Computed values

Calcium-site sodium complexed with a fluorine interstitial in fluorite CaF2 (charge 0, atom: Na with 8 F at 2.18 to 2.81 Å, part of the defect) was studied in r2SCAN meta-GGA, where its ground-state partial charge on sodium from Bader analysis equals 0.90 e.

An F atom (bonded to Ti of the surface; F-surface Ti 1.75 Å) of reacted XeF2 (split into Xe (with no bond to the surface) and 2 × F (on Ti)) on clean anatase TiO2(101) surface (adsorbed at an areal density of 0.86/nm²) was studied in r2SCAN ΔSCF on r2SCAN+rVV10 geometries (remark: its lab check passed, but had no case like this; other products may be lower), where its EB(F 1s) (adsorbate-free surface E_vac = 0, calibrated to one experimental line) equals 689.72 eV.

An Al atom (in AlCl; bonded to Cl, and to 3 O of the surface) of the adsorbed product of the step O-H* + O-AlMeCl* → (O)2AlCl* + CH4 (earlier: AlMe2Cl monomer binds at O-H and loses Me as CH4) on amorphous InGaZnO4 with 6.9 OH per nm² (coverage 0.86 per nm²) was studied in r2SCAN on r2SCAN+rVV10 geometries (remark: one small patch, and a learned potential made the glass; the surface is metastable, as it has a lower form; the product may have lower forms), where its initial-state Bader charge of Al (no core hole) equals 2.45 e, its atoms-in-molecules (AIM) charge on Al with the core vacancy present and its charge counted equals 2.83 e and its Bader electron gain ΔN of the adsorbate in response to core ionization (overestimates the transferred charge) equals 0.44.

outward migration of sulfur at the Al/Co-terminated (110) surface of CoAl (θ = 1.5 S atoms nm⁻², segregation from the preferred site 2.15–4.3 Å deep to the preferred surface site) was studied in r2SCAN+rVV10 on rescaled rev-vdW-DF2 geometries (remark: not checked against measurements; the slab may have a lower magnetic state; magnetic, but relaxed without spin; metastable, as a structure with a displaced host atom lies lower; the saddle leads to a state with a displaced host atom; not the effective barrier, as the route passes a lower minimum that would trap the atom), where its transition-state energy relative to the initial state, excluding zero-point energy equals 1.47 eV.

Within RPBE//rev-vdW-DF2, AlCl3(ads) → AlCl2(ads) + Cl(ads) on acac-precovered (2.5 nm⁻²) Al/Sc-terminated Al3Sc(111) (2.03 nm² cell, acac: acetylacetonate) (remark: the barrier may be too high, as the path starts above the reactants' lowest state) is found to have a transition-state energy relative to the gas-phase reactant of -0.49 eV.

Oxygen-site sulfur in beta-Ga2O3 (charge +4, on the O site with 3 Ga at 1.84 to 1.94 Å, atom: Ga with 4 O at 1.86 to 2.06 Å and 1 S at 2.39 Å, 2.3 Å from the defect) was studied in PBEsol ΔSCF on r2SCAN geometries (remark: such values missed their lab check, which had only other elements; metastable, as the same atoms form a lower defect), where its ΔEB(Ga 2p) relative to the same site in the perfect lattice equals 1.98 eV and its Ga 2p core-level shift with respect to the site-averaged pristine bulk value equals 1.91 eV.

Within optB88-vdW//rev-vdW-DF2, the reaction CH3* → CH2* + H* on Si-terminated tetragonal WSi2(112) precovered with 4.8 CH3 per nm² (cell cross-section 1.24 nm^2) (remark: the same calculation in rev-vdW-DF2 missed its lab check on clean surfaces' barriers; the surface itself rearranges) is found to have an ETS − EIS, with the adsorbed reactant as initial state of 0.57 eV, a reverse barrier height, Eb,rev, from products at infinite separation on the surface of 0.78 eV and a change in transition-state energy from the clean surface, with both energies relative to the gas of 0.22 eV.

An O atom (neighbours Ga at 1.84 Å (which has 4 O), Zn at 2.00 Å (4 O), In at 2.14 Å (6 O), In at 2.36 Å (6 O)) in In-Ga-Zn oxide (amorphous, 2:1:3 metal atomic ratio) (defect-free, melt-quenched sample 5) was studied in HSE06 ΔSCF on r2SCAN geometries (remark: not checked against measurements; a learned potential made the glass), where its core-electron binding energy shift ΔCEBE of O 1s from the O mean in the defect-free film equals 0.33 eV.

Within BEEF-vdW on rev-vdW-DF2 geometries, an ordered monolayer of the amine C8H19N (R-NH2 → RNH2*, R = octyl) on clean titanium (0001) surface (packing density 4.49 molecules/nm², 1 per supercell) (remark: not checked against measurements; r2SCAN+rVV10's magnetism here may be an artefact) is found to have a work function of the bare surface of 4.53 eV.

An O atom (bonded to 1 In and 2 Ga at 1.84 to 2.19 Å) in In-Ga-Zn oxide (amorphous, 1:4:1 metal atomic ratio) (defect-free, melt-quenched sample 8) was studied in HSE06 on r2SCAN geometries (remark: such values missed their lab check; a learned potential made the glass), where its ¹⁷O QCC (C_Q) equals 5.36 MHz.

Within harmonic transition-state theory on RPBE//rev-vdW-DF2, the reaction Si2H6* → 2 SiH3* on Mo(321) precovered with 7.2 Cl per nm² (1.11 nm² cell) (remark: the layer rearranges into a higher form than its reference, and a lower one may exist; only an estimate, as no saddle converged) is found to have a log10 of the reverse rate constant in s⁻¹ at 300 °C, per site at unit coverages of -13.4 and a common logarithm of the reaction probability per surface collision from the gas phase at 300 °C, layer blocking not included of -13.6.

Ba:ZrO2 in the antipolar Pbca phase, 6.25 cation% Ba, with compensating V_O on 3.12% of O sites (in-plane cell vectors of the polar phase's (001) plane scaled by 0% biaxial strain, own orientation of lowest energy, one special quasi-random Zr30Ba2O62 cell) was studied in r2SCAN meta-GGA (remark: not checked against measurements), where its energy relative to the polar orthorhombic Pca2_1 film equals -18.8 meV per formula unit.